* CoCrSbO6 in No. 102: r2SCAN+U rms vibrational amplitude of cobalt along a single axis at T = 298 K 0.049 Å, rms vibrational amplitude of chromium along a single axis at T = 298 K 0.052 Å, rms vibrational amplitude of antimony along a single axis at T = 298 K 0.050 Å, rms vibrational amplitude of oxygen along a single axis at T = 298 K 0.067 Å
* Sr3CaRhO6 in No. 167: DFT (r2SCAN) rms vibrational amplitude of strontium along a single axis at T = 298 K 0.076 Å, rms vibrational amplitude of calcium along a single axis at T = 298 K 0.073 Å, rms vibrational amplitude of rhodium along a single axis at T = 298 K 0.057 Å, rms vibrational amplitude of oxygen along a single axis at T = 298 K 0.082 Å
* Sr6FeIr2O12 in No. 12: r2SCAN+U rms vibrational amplitude of strontium along a single axis at T = 298 K 0.082 Å, rms vibrational amplitude of iron along a single axis at T = 298 K 0.064 Å, rms vibrational amplitude of iridium along a single axis at T = 298 K 0.052 Å, rms vibrational amplitude of oxygen along a single axis at T = 298 K 0.095 Å
* SrZrWO6 in P-31c: DFT (r2SCAN) rms vibrational amplitude of strontium along a single axis at T = 298 K 0.101 Å, rms vibrational amplitude of zirconium along a single axis at T = 298 K 0.101 Å, rms vibrational amplitude of tungsten along a single axis at T = 298 K 0.089 Å, rms vibrational amplitude of oxygen along a single axis at T = 298 K 0.103 Å
* Sr3Ca3TiS8 in R-3m: r2SCAN+rVV10 rms vibrational amplitude of strontium along a single axis at T = 298 K 0.093 Å, rms vibrational amplitude of calcium along a single axis at T = 298 K 0.094 Å, rms vibrational amplitude of titanium along a single axis at T = 298 K 0.094 Å, rms vibrational amplitude of sulfur along a single axis at T = 298 K 0.090 Å
* Ba3In2As4 in No. 12: r2SCAN+rVV10 rms vibrational amplitude of barium along a single axis at T = 298 K 0.129 Å, rms vibrational amplitude of indium along a single axis at T = 298 K 0.118 Å, rms vibrational amplitude of arsenic along a single axis at T = 298 K 0.119 Å
* colinowensite (BaCuSi2O6): DFT (r2SCAN) rms vibrational amplitude of barium along a single axis at T = 298 K 0.103 Å, rms vibrational amplitude of copper along a single axis at T = 298 K 0.083 Å, rms vibrational amplitude of silicon along a single axis at T = 298 K 0.081 Å, rms vibrational amplitude of oxygen along a single axis at T = 298 K 0.114 Å
* ZnCrF6 in R-3: r2SCAN+U rms vibrational amplitude of zinc along a single axis at T = 298 K 0.098 Å, rms vibrational amplitude of chromium along a single axis at T = 298 K 0.084 Å, rms vibrational amplitude of fluorine along a single axis at T = 298 K 0.117 Å
* TiAl3-type HfGa3: DFT (r2SCAN) rms vibrational amplitude of hafnium along a single axis at T = 298 K 0.062 Å, rms vibrational amplitude of gallium along a single axis at T = 298 K 0.092 Å
* PdInF6 in No. 2: DFT (r2SCAN) rms vibrational amplitude of palladium along a single axis at T = 298 K 0.089 Å, rms vibrational amplitude of indium along a single axis at T = 298 K 0.096 Å, rms vibrational amplitude of fluorine along a single axis at T = 298 K 0.127 Å
* La5Nb2O12 in No. 12: DFT (r2SCAN) rms vibrational amplitude of lanthanum along a single axis at T = 298 K 0.070 Å, rms vibrational amplitude of niobium along a single axis at T = 298 K 0.067 Å, rms vibrational amplitude of oxygen along a single axis at T = 298 K 0.085 Å
* perovskite DyVO3: r2SCAN+U rms vibrational amplitude of dysprosium along a single axis at T = 298 K 0.064 Å, rms vibrational amplitude of vanadium along a single axis at T = 298 K 0.056 Å, rms vibrational amplitude of oxygen along a single axis at T = 298 K 0.072 Å
* MgIn2VO6 in No. 1: r2SCAN+U rms vibrational amplitude of magnesium along a single axis at T = 298 K 0.074 Å, rms vibrational amplitude of indium along a single axis at T = 298 K 0.067 Å, rms vibrational amplitude of vanadium along a single axis at T = 298 K 0.063 Å, rms vibrational amplitude of oxygen along a single axis at T = 298 K 0.075 Å
* rocksalt SrPo: r2SCAN+rVV10 rms vibrational amplitude of strontium along a single axis at T = 298 K 0.117 Å, rms vibrational amplitude of polonium along a single axis at T = 298 K 0.112 Å
* Y3(SeO3)4F in No. 173: DFT (r2SCAN) rms vibrational amplitude of yttrium along a single axis at T = 298 K 0.091 Å, rms vibrational amplitude of selenium along a single axis at T = 298 K 0.095 Å, rms vibrational amplitude of oxygen along a single axis at T = 298 K 0.121 Å, rms vibrational amplitude of fluorine along a single axis at T = 298 K 0.106 Å
* BaZn(CO3)F2 in No. 176: DFT (r2SCAN) rms vibrational amplitude of barium along a single axis at T = 298 K 0.095 Å, rms vibrational amplitude of zinc along a single axis at T = 298 K 0.090 Å, rms vibrational amplitude of carbon along a single axis at T = 298 K 0.084 Å, rms vibrational amplitude of oxygen along a single axis at T = 298 K 0.101 Å, rms vibrational amplitude of fluorine along a single axis at T = 298 K 0.120 Å
* BaCo2(AsO4)2 in R-3: r2SCAN+U rms vibrational amplitude of barium along a single axis at T = 298 K 0.109 Å, rms vibrational amplitude of cobalt along a single axis at T = 298 K 0.080 Å, rms vibrational amplitude of arsenic along a single axis at T = 298 K 0.072 Å, rms vibrational amplitude of oxygen along a single axis at T = 298 K 0.095 Å
* Cr3Se3S in No. 8: DFT (r2SCAN) rms vibrational amplitude of chromium along a single axis at T = 298 K 0.082 Å, rms vibrational amplitude of selenium along a single axis at T = 298 K 0.083 Å, rms vibrational amplitude of sulfur along a single axis at T = 298 K 0.085 Å
* AuAl5Te8 in No. 111: r2SCAN+rVV10 rms vibrational amplitude of gold along a single axis at T = 298 K 0.187 Å, rms vibrational amplitude of aluminum along a single axis at T = 298 K 0.114 Å, rms vibrational amplitude of tellurium along a single axis at T = 298 K 0.115 Å
* Y3Ga3Cr2O12 in Ia-3d: r2SCAN+U rms vibrational amplitude of yttrium along a single axis at T = 298 K 0.063 Å, rms vibrational amplitude of gallium along a single axis at T = 298 K 0.061 Å, rms vibrational amplitude of chromium along a single axis at T = 298 K 0.055 Å, rms vibrational amplitude of oxygen along a single axis at T = 298 K 0.070 Å
* VPt8 in No. 139: DFT (r2SCAN) rms vibrational amplitude of vanadium along a single axis at T = 298 K 0.075 Å, rms vibrational amplitude of platinum along a single axis at T = 298 K 0.066 Å
* NbVP in No. 62: DFT (r2SCAN) rms vibrational amplitude of niobium along a single axis at T = 298 K 0.059 Å, rms vibrational amplitude of vanadium along a single axis at T = 298 K 0.061 Å, rms vibrational amplitude of phosphorus along a single axis at T = 298 K 0.061 Å
* CsAlF4·2H2O in No. 15: DFT (r2SCAN) rms vibrational amplitude of cesium along a single axis at T = 298 K 0.145 Å, rms vibrational amplitude of aluminum along a single axis at T = 298 K 0.111 Å, rms vibrational amplitude of oxygen along a single axis at T = 298 K 0.144 Å, rms vibrational amplitude of hydrogen along a single axis at T = 298 K 0.168 Å, rms vibrational amplitude of fluorine along a single axis at T = 298 K 0.143 Å
* VAl10 in No. 227: DFT (r2SCAN) rms vibrational amplitude of vanadium along a single axis at T = 298 K 0.058 Å, rms vibrational amplitude of aluminum along a single axis at T = 298 K 0.092 Å